First-principles data

With HSE06 hybrid DFT, we obtain for a (11-20)-oriented surface of ordered Cd0.8Zn0.2S0.2Te0.8 (R3m, no. 160) (6.6 Å thin film) a surface energy σ of 0.25 J/m2.
Calculations on ruthenium at the iridium position in IrGaAl4 (Fddd, no. 70) (1 in every 4 substituted) with DFT (PBEsol) yield a DOS within ~0.4 eV of EF of 0.341 states/eV per atom.
Calculations on a (001)-oriented surface of NiAuSn4 (P21/c, no. 14) (13.2 Å thin film) with DFT (PBEsol) yield a vacuum work function of 4.32 eV.
With AM05, we obtain for MgAg2TiS4 (I-4, no. 82) a B0 of 62 GPa.
Calculations on Mg3NbCo8 (P3m1) with PBEsol+DMFT yield a largest long-lived d-shell local moment in the paramagnetic state of 0.543 μ_B and an instantaneous d-shell moment (maximum over sites) of 1.796 μ_B.
With rVV10, we obtain for a two-dimensional crystal of NbS2 (R3m, no. 160) (number of layers: 1) a formation energy per atom of -1.04 eV atom⁻¹.
With r2SCAN meta-GGA, we obtain for a (11-20)-oriented surface of BaNiSn2 (R-3m, no. 166) (4.3 Å thin film) an average nearest-neighbor distance of 2.826 Å, a slab thickness between the outermost nuclei of 2.415 Å and a shortest nearest-neighbor distance of 2.554 Å.
With r2SCAN+D3(BJ), we obtain for a neutral vacant selenium site (site 3 of 3) in ordered HfSe1.5Te0.5 (P2/m, no. 10) (supercell of 24 atoms) (remark: doubtful: the moment doesn't fit the electron count, so bands are partly filled on this k-mesh) a calculated gap between the highest occupied and lowest unoccupied levels of 0.000 eV.
With HISS, we obtain for a sheet of ZnMoO4 (C2/c) (1 layer) a calculated minimum vertical band gap of 5.373 eV. In experiments on bulk ZnMoO4 (wolframite, P2/c), the band gap is 3.22 eV.
Calculations on a (001) film of Nb2Co7 (about 12 Å thick, with Ni for the outermost Co) with DFT (PBEsol) yield a DOS within ~0.2 eV of EF of 1.204 states/eV per atom, a spin polarization P close to the Fermi level of -32.03 % and a highest spin moment of any atom of 0.988 μ_B.
Calculations on a neutral La-on-Au antisite in SrLaAuSTe2 (Cmcm) (36-atom cell) with r2SCAN meta-GGA (remark: doubtful: the moment doesn't fit the electron count, so bands are partly filled on this k-mesh) yield a net magnetic moment of the simulation cell (spin only) of 1.556 μ_B and a highest spin moment of any atom of 0.305 μ_B.
With DFT-LDA, we obtain for a (100)-oriented surface of ScCoNiGe2 (I-4m2, no. 119) (7.6 Å thin film) a total magnetic moment per atom of 0.00 Bohr magnetons per atom.
Calculations on Ag3Al2GaS6 (P31m, no. 157) with optB86b-vdW yield an average volume per atom of 18.5 Å³/atom.
Calculations on lead at the indium position (6-fold site) in ordered In0.5Ga0.5S0.75Te0.25 (Pm, no. 6) (1 in every 8 substituted) with r2SCAN meta-GGA yield a substitution energy E_sub of 1.00 eV.
With TM, we obtain for a neutral Cu interstitial in InGa6P2As5 (Imm2) (28-atom cell, from the pure elements) (remark: doubtful: it includes the strain energy of another functional's geometry) an E_form of 1.85 eV.
Calculations on Sc substituting for Te in hexagonal GaTe (P63/mmc) (1 in 16) with r2SCAN+D3(BJ) yield a cell length a of 4.039 Å, a c lattice constant of 16.46 Å, an average distance from the impurity site to the 3 nearest atoms of 2.828 Å and a change in average atomic volume of -4.635 %.
Calculations on the (11-20) surface of CaCuSb (P63/mmc) (8.8 Å film) with r2SCAN meta-GGA yield a conduction band minimum below the vacuum level of 3.03 eV.
With HSE06+D3(BJ), we obtain for selenium at the tellurium position (6-fold site) in hexagonal Sb2Te (1 in every 12 substituted) (remark: doubtful) a DOS within ~0.4 eV of EF of 0.097 states/eV per atom.
With r2SCAN+D3(BJ), we obtain for tungsten at the barium position in perovskite BaSnO3 (1 in every 7 substituted) (remark: doubtful: the moment doesn't fit the electron count, so bands are partly filled on this k-mesh) a calculated width of the largest electronic gap close to EF of 1.379 eV and a calculated gap between the highest occupied and lowest unoccupied levels of 0.000 eV. In the lab, undoped BaSnO3 (Pm-3m) shows a band gap of 3.0 eV.
Calculations on a neutral Zn vacancy in Mg2ZnSb2 (P3m1) (45-atom cell) with r2SCAN meta-GGA yield an average outward breathing displacement of the defect's nearest neighbours of -0.010 Å and a largest host-atom relaxation distance of 0.220 Å.
With DFT (PBEsol), we obtain for neutral nitrogen at an interstitial site in Ca3Cu4 (R-3, no. 148) (supercell of 28 atoms) a largest host-atom relaxation distance of 0.535 Å.
With DFT (PBEsol), we obtain for a neutral platinum antisite on the zinc site in PtPd9Zn2 (P4/mmm, no. 123) (supercell of 48 atoms) a DOS within ~0.4 eV of EF of 1.161 states/eV per atom.
Calculations on indium at the iron position in FeZrBr6 (C2/m, no. 12) (1 in every 4 substituted) with r2SCAN+rVV10 (remark: doubtful: it includes the strain energy of another functional's geometry) yield a substitution energy E_sub of 0.09 eV.
Calculations on a (10-10)-oriented surface of Ca2Cu3Ga (P63/mmc, no. 194) (9.2 Å thin film) with HSE06 hybrid DFT yield a DOS within ~0.2 eV of EF of 0.394 states/eV per atom.